Within r²SCAN molecular dynamics, the recoil ejection of N from the surface of bare θ-TaN(0001), ending in Ta (kick along the outward normal to the N atom, which has 6 N-Ta bonds to the surface and lies 1.47 Å below the highest atom, 0.89 nm² cell at 0 K, one trajectory after a recoil of 11.13 eV) is found to have a magnetic moment within the N's atomic spheres (at 4.48 fs) of 0.00 μB, a magnetic moment within the N's atomic spheres (at 9.9 fs) of 0.00 μB, a magnetic moment within the N's atomic spheres (at 15.7 fs) of 0.00 μB, a magnetic moment within the N's atomic spheres (at 21.99 fs) of 0.00 μB, a magnetic moment within the N's atomic spheres (at 26.33 fs) of 0.00 μB and a magnetic moment within the N's atomic spheres (at 31.66 fs) of 0.00 μB.